PBEsol predicts that Ti₆AlInC₂ (space group Pmma, orthorhombic) ((2,2) superlattice) has a crystal density of 5.187 g/cc, an average nearest-neighbour interatomic distance of 2.249 angstrom, an a-axis lattice constant of 5.894 angstrom, a b-axis lattice constant of 4.170 angstrom, a length of lattice vector c of 11.80 angstrom and an avg. distance from Al to its 12 NNs of 2.925 angstrom. PBE+D3(BJ) predicts that a two-dimensional crystal of BiSbTe₃ (untwisted bilayer, Te over a subsurface Te site of the other layer) (remark: doubtful) has an ionization potential (IP) of 4.76 eV. PBE+D3(BJ) predicts that NbSSe (space group Cm, monoclinic) has an avg. distance from Nb to its 6 NNs of 2.530 angstrom. rev-vdW-DF2 predicts that MoSTe (space group P6₃mc, hexagonal) has a V/N of 21.6 Å³ per atom. HSEsol predicts that ZrTiS₄ (space group P3̄m1, trigonal) has a theoretical band gap E_g of 0.73 eV. PBEsol predicts that BaSrPt₂Al₂ (space group Pmm2, orthorhombic) ((2,2) superlattice) (remark: doubtful: the k-mesh, or the interpolation on it, may be too coarse) has an average nearest-neighbour interatomic distance of 2.772 angstrom, an a-axis lattice constant of 4.165 angstrom and a length of lattice vector c of 15.27 angstrom. r2SCAN gives Sn₂Si₂CGe₃ (space group Pmm2, orthorhombic) a V/N of 21.3 Å³ per atom. r2SCAN predicts that In₂GaAlAs₄ (space group P4̄m2, tetragonal) has a crystal density of 5.095 g/cc, an average nearest-neighbour interatomic distance of 2.515 angstrom, an a-axis lattice constant of 4.158 angstrom, a length of lattice vector c of 11.80 angstrom and an avg. distance from As to its 4 NNs of 2.551 angstrom. PBEsol predicts that SnGe₃Se₄ (space group Pm, monoclinic) has an avg. distance from Se to its 6 NNs of 2.862 angstrom. r2SCAN gives ZrTiMo₂N₄ (space group Pmm2, orthorhombic) ((2,2) superlattice) an average DOS within approximately ±0.4 eV of the Fermi level of 0.480 states/eV per atom. PBE+D3(BJ) predicts that a two-dimensional crystal of InGaS₂ (two monolayers stacked with a 180° twist, sulfur over hollow sites) has a theoretical band gap E_g of 1.42 eV. r²SCAN+D3(BJ) gives HfZrCl₈ (space group P1̄, triclinic) ((2,2) superlattice) (remark: doubtful) a direction-averaged hole mass m_h (harmonic mean) of 1.889 mₑ. PBE+D3(BJ) predicts that a two-dimensional crystal of tantalum(IV) sulfide (TaS₂) has an average DOS within approximately ±0.2 eV of the Fermi level of 0.492 states/eV per atom. LDA predicts that a two-dimensional crystal of molybdenum diselenide (MoSe₂) (two monolayers stacked with a 180° twist, selenium over hollow sites) has a theoretical band gap E_g of 1.23 eV. PET-OMat-S (machine-learned potential) predicts that Ti₂TaNbSi₂Ge₂ (space group Pmm2, orthorhombic) ((1,1) superlattice) has a formation enthalpy of -0.34 eV atom⁻¹. LDA predicts that MnFe₃Ni₃Co (space group Amm2, orthorhombic) ((1,1) superlattice) has a theoretical band gap E_g of 0.00 eV.